K2NiF4 (I4/mmm), (001) surface, 13.0 Å film by hybrid DFT (HSE06) (remark: not the ground state) -> average nearest-neighbor distance 2.208 Å, slab thickness between the outermost nuclei 10.57 Å, minimum interatomic distance 1.995 Å
intermetallic PdAu2Sn6, (100) slab, thickness ≈ 10 Å, indices referred to the ordered cell, Ge substituted for the outermost Sn by DFT (PBEsol) -> average nearest-neighbor distance 2.709 Å, separation of the outermost nuclei along the surface normal 9.041 Å, separation between a replacement atom and the closest atom in the rest of the thin film 2.578 Å
trigonal InBSb2 (P3m1), (11-20)-oriented surface, 4.0 Å thin film by DFT (r2SCAN) -> average nearest-neighbor distance 2.356 Å, slab thickness between the outermost nuclei 3.079 Å, minimum interatomic distance 2.207 Å
tetragonal calcium rhodium nitride (CaRhN) (P4/mmm), (1 1 0)-oriented surface, 5.0 Å thin film by DFT (r2SCAN) -> average nearest-neighbor distance 2.079 Å, slab thickness between the outermost nuclei 2.530 Å, minimum interatomic distance 1.874 Å
monoclinic intermetallic FeCoPt2 (Cm), (0 1 0)-oriented surface, 6.7 Å thin film by DFT (PBEsol) -> average nearest-neighbor distance 2.452 Å, slab thickness between the outermost nuclei 5.237 Å, minimum interatomic distance 2.350 Å
orthorhombic intermetallic WAg (Cmme), (1 0 0)-oriented surface, 4.7 Å thin film by DFT (r2SCAN) -> average nearest-neighbor distance 2.685 Å, slab thickness between the outermost nuclei 3.506 Å, minimum interatomic distance 2.534 Å
tetragonal intermetallic Y3Rh2In (P4/mmm), (1 1 0)-oriented surface, 9.5 Å thin film by DFT (r2SCAN) -> average nearest-neighbor distance 2.909 Å, slab thickness between the outermost nuclei 7.492 Å, minimum interatomic distance 2.730 Å
Sc2Au3Ag (P4mm), (110) surface, 5.0 Å film by DFT (r2SCAN) -> average nearest-neighbor distance 2.795 Å, slab thickness between the outermost nuclei 2.527 Å, minimum interatomic distance 2.773 Å
tetragonal chromium monoboride, (1 0 0)-oriented surface, 5.8 Å thin film by DFT (PBEsol) -> average nearest-neighbor distance 1.923 Å, slab thickness between the outermost nuclei 4.359 Å, minimum interatomic distance 1.725 Å
tetragonal NbN (niobium nitride) (I41md), (1 1 0)-oriented surface, 4.1 Å thin film by DFT (r2SCAN) -> average nearest-neighbor distance 2.082 Å, slab thickness between the outermost nuclei 2.872 Å, minimum interatomic distance 2.050 Å
CaRhSi (P4/nmm), (100) surface, 4.1 Å film by DFT (PBEsol) -> average nearest-neighbor distance 2.488 Å, slab thickness between the outermost nuclei 2.215 Å, minimum interatomic distance 2.314 Å
ZrNiCuAl (F-43m), (110) surface, 8.6 Å film by DFT (r2SCAN) -> average nearest-neighbor distance 2.530 Å, slab thickness between the outermost nuclei 6.857 Å, minimum interatomic distance 2.501 Å
monoclinic CsThS2F (P21/m), (1 0 0)-oriented surface, 7.9 Å thin film by DFT (r2SCAN) -> average nearest-neighbor distance 2.566 Å, slab thickness between the outermost nuclei 5.207 Å, minimum interatomic distance 2.158 Å
monoclinic calcium zirconium tin sulfide (Ca2ZrSnS6) (P21/c), (0 1 0)-oriented surface, 3.5 Å thin film by DFT (PBEsol) -> average nearest-neighbor distance 2.471 Å, slab thickness between the outermost nuclei 2.409 Å, minimum interatomic distance 2.318 Å
hexagonal intermetallic Ti2TaCu6 (P6/mmm), (10-10)-oriented surface, 12.6 Å thin film by DFT (r2SCAN) -> average nearest-neighbor distance 2.475 Å, slab thickness between the outermost nuclei 10.59 Å, minimum interatomic distance 2.408 Å
Tl3SeF (P21/m), (010) surface, 6.3 Å film by DFT (r2SCAN) -> average nearest-neighbor distance 2.671 Å, slab thickness between the outermost nuclei 5.484 Å, minimum interatomic distance 2.414 Å